Computed values

ordered Cd0.5Zn0.5Te (R3m), neutral v_Cd center, 28-atom supercell | r2SCAN | mean outward relaxation of the nearest neighbours around the defect: -0.276 Å | maximum change in position of a host atom: 0.325 Å
δ-MoN (P63mc), neutral N vacancy (site 2 of 2), 32-atom cell | PBEsol | mean outward relaxation of the nearest neighbours around the defect: 0.030 Å | maximum change in position of a host atom: 0.102 Å
LiAlSn2O6 (R3), neutral Li_Sn center (site 1 of 2), 40-atom supercell | PBEsol | mean outward relaxation of the nearest neighbours around the defect: 0.069 Å | maximum change in position of a host atom: 0.350 Å
C11b tungsten disilicide, neutral v_W center, biaxial ε∥ = -0.5% on (001), 27 atoms/cell | PBEsol | mean outward relaxation of the nearest neighbours around the defect: -0.034 Å | maximum change in position of a host atom: 0.049 Å
InAlO3 (Cm), neutral In_Al center (6-fold site), 30-atom supercell | r2SCAN | mean outward relaxation of the nearest neighbours around the defect: 0.179 Å | maximum change in position of a host atom: 0.236 Å
GeSb2SeTe3 (R3m), neutral v_Sb center (site 1 of 2), 28-atom supercell | rev-vdW-DF2 | mean outward relaxation of the nearest neighbours around the defect: -0.029 Å | maximum change in position of a host atom: 0.205 Å
2H-tantalum diselenide (P6_3/mmc), neutral v_Ta center, 24-atom supercell | r2SCAN+D3(BJ) | mean outward relaxation of the nearest neighbours around the defect: 0.034 Å | maximum change in position of a host atom: 0.102 Å
Si2CGe (P-4m2), neutral v_C center, 32-atom supercell | PBE | mean outward relaxation of the nearest neighbours around the defect: -0.172 Å | maximum change in position of a host atom: 0.309 Å
ordered In0.4Al0.6As (Cm), neutral v_Al center (site 1 of 3), 30-atom supercell | PBEsol | mean outward relaxation of the nearest neighbours around the defect: -0.550 Å | maximum change in position of a host atom: 2.012 Å
Pt3Cd (Pm-3m), neutral Pt vacancy, 32-atom cell | r2SCAN | mean outward relaxation of the nearest neighbours around the defect: -0.044 Å | maximum change in position of a host atom: 0.158 Å
GeSi5C5Sn (P3m1), neutral Ge_C center (site 2 of 5), 36-atom supercell | PBEsol | mean outward relaxation of the nearest neighbours around the defect: 0.318 Å | maximum change in position of a host atom: 0.613 Å
ordered Ga0.5Al0.5N (P3m1), neutral v_Ga center, 36-atom supercell | PBEsol | mean outward relaxation of the nearest neighbours around the defect: 0.169 Å | maximum change in position of a host atom: 0.190 Å
ordered Hf0.5Zr0.25Ti0.25O2 (I-4), neutral v_Ti center, 48-atom supercell | r2SCAN | mean outward relaxation of the nearest neighbours around the defect: 0.163 Å | maximum change in position of a host atom: 0.165 Å
NaYPd10 (P6/mmm), neutral Pd vacancy (12-fold site), 36-atom cell | PBEsol | mean outward relaxation of the nearest neighbours around the defect: -0.042 Å | maximum change in position of a host atom: 0.168 Å
ordered CdSe0.875Te0.125 (P1), neutral v_Cd center (site 3 of 8), 32-atom supercell | PBE | mean outward relaxation of the nearest neighbours around the defect: -0.191 Å | maximum change in position of a host atom: 0.412 Å
TaNbVN3 (P3), neutral Va_V center, 36-atom supercell | PBEsol | mean outward relaxation of the nearest neighbours around the defect: 0.073 Å | maximum change in position of a host atom: 0.079 Å
ordered GaTe0.5Se0.25S0.25 (P3m1), neutral v_Ga center (site 1 of 4), 32-atom supercell | PBE+D3(BJ) | mean outward relaxation of the nearest neighbours around the defect: -0.583 Å | maximum change in position of a host atom: 1.239 Å
zinc-blende ZnS (F-43m), neutral Zn vacancy, 32-atom cell | PBEsol | mean outward relaxation of the nearest neighbours around the defect: -0.084 Å | maximum change in position of a host atom: 0.084 Å
alpha-quartz silica, neutral v_Si center, 27-atom supercell | PBE | mean outward relaxation of the nearest neighbours around the defect: -0.094 Å | maximum change in position of a host atom: 0.461 Å
Ni2Si (Pnma), neutral Ni-on-Si antisite, 24-atom cell | PBEsol | mean outward relaxation of the nearest neighbours around the defect: 0.039 Å | maximum change in position of a host atom: 0.127 Å
BaMg4Si3 (P4/mmm), neutral Si vacancy (8-fold site), 32-atom cell | PBE | mean outward relaxation of the nearest neighbours around the defect: -0.032 Å | maximum change in position of a host atom: 0.034 Å
Li3VO4 (Pmn21), neutral V vacancy, 32-atom cell | PBEsol | mean outward relaxation of the nearest neighbours around the defect: -0.431 Å | maximum change in position of a host atom: 1.598 Å
ordered In0.5Ga0.25Al0.25N (P3m1), neutral v_N center (next to 3 Al and 1 Ga), 32-atom supercell | PBE | mean outward relaxation of the nearest neighbours around the defect: 0.062 Å | maximum change in position of a host atom: 0.175 Å
ordered Zr0.25Ti0.75O2 (C222), neutral v_O center (site 3 of 3), 36-atom supercell | PBE | mean outward relaxation of the nearest neighbours around the defect: 0.159 Å | maximum change in position of a host atom: 0.195 Å
ordered Ga0.375Al0.625Sb (Cm), neutral Al_Sb center (site 6 of 6), 32-atom supercell | r2SCAN | mean outward relaxation of the nearest neighbours around the defect: -0.085 Å | maximum change in position of a host atom: 0.114 Å
InGaN2 (P3m1), neutral Ga vacancy (site 1 of 3), 36-atom cell | PBEsol | mean outward relaxation of the nearest neighbours around the defect: 0.351 Å | maximum change in position of a host atom: 0.402 Å
In3Ga2PAs4 (Cm), neutral As vacancy (site 2 of 4), 30-atom cell | PBE | mean outward relaxation of the nearest neighbours around the defect: -0.113 Å | maximum change in position of a host atom: 0.567 Å
ordered InP0.5As0.5 (R3m), neutral v_As center (site 1 of 2), 32-atom supercell | PBE | mean outward relaxation of the nearest neighbours around the defect: -0.155 Å | maximum change in position of a host atom: 0.164 Å
NbW3Mo3 (R3m), neutral v_Nb center, 28-atom supercell | PBEsol | mean outward relaxation of the nearest neighbours around the defect: -0.027 Å | maximum change in position of a host atom: 0.035 Å
MnBi2Te4 (R-3m), neutral Te-on-Mn antisite, 28-atom cell | PBE+D3(BJ) | mean outward relaxation of the nearest neighbours around the defect: 0.194 Å | maximum change in position of a host atom: 0.198 Å
Cd2HgSeTe2 (P3m1), neutral Te vacancy (next to 3 Cd and 1 Hg), 24-atom cell | PBEsol | mean outward relaxation of the nearest neighbours around the defect: -0.317 Å | maximum change in position of a host atom: 2.234 Å
NbW2CN2 (P-6m2), neutral N vacancy, 24-atom cell | LDA | mean outward relaxation of the nearest neighbours around the defect: 0.001 Å | maximum change in position of a host atom: 0.033 Å